Computed values

Ag7In3 in P3m1, +0.8% uniaxial strain along [0001]
functional: PBE
remark: doubtful: the k-mesh, or the interpolation on it, may be too coarse
mean transverse strain: -0.232 %